| crystal | symmetry | case | functional | remark | result |
|---|---|---|---|---|---|
| wurtzite aluminum nitride | - | nearest-neighbor V_N–O_N pair, in the q = 0 charge state | DFT-r2SCAN | such values missed their lab check | initial-state chemical shift of the nitrogen 1s binding energy for one atom 2.6 Å from the centre of the defect, referenced to the perfect lattice 0.19 eV; initial-state chemical shift of the nitrogen 1s binding energy for one atom 3.5 Å from the centre of the defect, referenced to the perfect lattice 0.15 eV; initial-state chemical shift of the nitrogen 1s binding energy for one atom 3.7 Å from the centre of the defect, referenced to the perfect lattice 0.14 eV; initial-state chemical shift of the nitrogen 1s binding energy for one atom 3.8 Å from the centre of the defect, referenced to the perfect lattice 0.11 eV; N 1s binding-energy shift from the defect-free crystal in the initial-state approximation (average of 2 atoms 4.0 Å from the defect center) 0.06 eV; N 1s binding-energy shift from the defect-free crystal in the initial-state approximation (average of 2 atoms 4.3 Å from the defect center) 0.04 eV |
| beta-silicon nitride | - | point defect V_Si, in the q = -4 charge state | DFT-r2SCAN | such values missed their lab check | initial-state chemical shift of the nitrogen 1s binding energy for one atom 1.1 Å from the centre of the defect, referenced to the perfect lattice -4.60 eV; initial-state chemical shift of the nitrogen 1s binding energy for one atom 1.8 Å from the centre of the defect, referenced to the perfect lattice -2.35 eV; N 1s binding-energy shift from the defect-free crystal in the initial-state approximation (average of 2 atoms 2.1 Å from the defect center) -2.05 eV; initial-state chemical shift of the nitrogen 1s binding energy for one atom 3.0 Å from the centre of the defect, referenced to the perfect lattice -3.94 eV; N 1s binding-energy shift from the defect-free crystal in the initial-state approximation (average of 2 atoms 3.1 Å from the defect center) -4.33 eV |
| wurtzite gallium(III) nitride | - | nearest-neighbor F_N–As_N pair, in the q = 0 charge state | DFT-r2SCAN | such values missed their lab check | mean N 1s BE shift vs. defect-free bulk in the initial-state approximation (2 atoms 4.4 Å from the defect centre, lower-valued of 2 groups at this distance) -0.27 eV; N 1s BE(defective) − BE(pristine), initial state only, single atom, higher-valued of 2 kinds of site at 4.4 Å from the defect centre 0.12 eV |
| Si2N2O | Cmc21 | vacancy of O next to a vacancy of O, charge -2 | DFT-r2SCAN | such values missed their lab check | initial-state chemical shift of the nitrogen 1s binding energy for one atom 2.0 Å from the centre of the defect, referenced to the perfect lattice -1.43 eV; initial-state chemical shift of the nitrogen 1s binding energy for one atom 2.1 Å from the centre of the defect, referenced to the perfect lattice -1.72 eV; initial-state chemical shift of the nitrogen 1s binding energy for one atom 2.6 Å from the centre of the defect, referenced to the perfect lattice -1.37 eV; initial-state chemical shift of the nitrogen 1s binding energy for one atom 2.7 Å from the centre of the defect, referenced to the perfect lattice -1.48 eV; N 1s binding energy shift from the defect-free crystal in the initial-state approximation, for one atom 3.1 Å from the defect centre (lower value of 2 site types at this distance) -1.15 eV; N 1s BE(defective) − BE(pristine), initial state only, single atom, higher-valued of 2 kinds of site at 3.1 Å from the defect centre -1.05 eV |